- fluorinated anatase TiO2(001), with 4.7 terminal F per nm², recoil ejection of TiF from the surface, single-trajectory MD, 15.42 eV recoil of the whole TiF group along the outward surface normal, 4 Ti-O bonds to the surface, Ti 1.45 Å below the highest atom, 1.28 nm² cell, 0 K, departing fragment including ligands taken along by the kicked atoms and excluding any that broke off: r2SCAN molecular dynamics magnetic moment within the departing fragment's atomic spheres (at 94.18 fs) 0.36 μB, magnetic moment within the departing fragment's atomic spheres (at 111.55 fs) 0.38 μB, magnetic moment within the departing fragment's atomic spheres (at 131.7 fs) 0.68 μB
- rearranged amorphous Si3N4 with NH2 and NH, then modified by adding 6.9 HF per nm², recoil ejection of SiF2(NH2)(NH3) from the surface, kick along the outward normal to the group fragment of 1 Si, 2 F, 2 N and 5 H as a whole, which has 1 Si-N bond to the surface and whose Si lies 1.24 Å below the highest atom, 1.16 nm² cell at 0 K, one trajectory after a recoil of 7.98 eV, the departing fragment being the kicked atoms with any ligands that hung on them, less any that have broken away: r2SCAN molecular dynamics (remark: may be off, as the trajectory didn't conserve energy well; a learned potential made the glass) magnetic moment within the departing fragment's atomic spheres (at 379.7 fs) 0.00 μB
- monoclinic HfO2(001) after fluorination, with 7.6 bridging F per nm², recoil ejection of Hf from the surface, kick along the outward normal to the Hf atom, which has 4 Hf-O and 2 Hf-F bonds to the surface and lies 1.13 Å below the highest atom, 1.06 nm² cell at 0 K, one trajectory after a recoil of 17.35 eV, the departing fragment being the kicked atoms with any ligands that hung on them, less any that have broken away: r2SCAN molecular dynamics (remark: may be off, as the trajectory didn't conserve energy well) magnetic moment within the departing fragment's atomic spheres (at 138.08 fs) 0.00 μB, magnetic moment within the departing fragment's atomic spheres (at 181.38 fs) 0.00 μB, magnetic moment within the departing fragment's atomic spheres (at 225.27 fs) 0.00 μB, magnetic moment within the departing fragment's atomic spheres (at 278.78 fs) 0.00 μB, magnetic moment within the departing fragment's atomic spheres (at 330.17 fs) 0.00 μB, magnetic moment within the departing fragment's atomic spheres (at 371.67 fs) 0.00 μB
- OH-terminated a-Al2O3, reconstructed, then dosed with HF at 1.8 nm⁻², recoil ejection of AlF2 from the surface, single-trajectory MD, 18.77 eV recoil of the whole AlF2 group along the outward surface normal, 2 Al-O bonds to the surface, Al 1.68 Å below the highest atom, 1.11 nm² cell, 0 K, departing fragment including ligands taken along by the kicked atoms and excluding any that broke off: r2SCAN molecular dynamics (remark: may be off, as the trajectory didn't conserve energy well; a learned potential made the glass) magnetic moment within the departing fragment's atomic spheres (at 62.96 fs) 0.00 μB, magnetic moment within the departing fragment's atomic spheres (at 76.46 fs) 0.00 μB, magnetic moment within the departing fragment's atomic spheres (at 94.43 fs) 0.05 μB, magnetic moment within the departing fragment's atomic spheres (at 141.91 fs) 0.00 μB, magnetic moment within the departing fragment's atomic spheres (at 256.81 fs) 0.00 μB